r2SCAN+rVV10 run on Co₂NiCu₃As₃ [P2₁/m, no. 11] finished: volume = 13 Å³ per atom
r2SCAN+U run on Cr(OH)Cl₂ [Fddd, no. 70] finished: volume = 17 Å³ per atom
DFT-r2SCAN run on Mn₂Pd₂GaGe [P3̄m1, no. 164] finished: volume = 15 Å³ per atom
DFT-r2SCAN run on AgTiVO₅ [P1̄, no. 2] finished: volume = 12 Å³ per atom
r2SCAN+rVV10 run on Sc₂Au₃P₄ [P1̄, no. 2] finished: volume = 19 Å³ per atom
DFT-r2SCAN run on Cr₃Ni₃Pd [Cm, no. 8] finished: volume = 12 Å³ per atom
DFT-r2SCAN run on CaRuInGe₂ [Pnma, no. 62] finished: volume = 21 Å³ per atom
DFT-r2SCAN run on SrZnGa₂S₅ [P2₁2₁2₁, no. 19] finished: volume = 23 Å³ per atom
DFT-r2SCAN run on Cr₇N [P4/nmm, no. 129] finished: volume = 12 Å³ per atom
r2SCAN+U run on Mn₂AlO₂F₃ [Pca2₁, no. 29] finished: volume = 12 Å³ per atom
DFT-r2SCAN run on ZrSi₃ [Pmma, no. 51], no spin finished: volume = 19 Å³ per atom
HSEsol run on CsIn(AsO₄)F [Pna2₁, no. 33] finished: volume = 17 Å³ per atom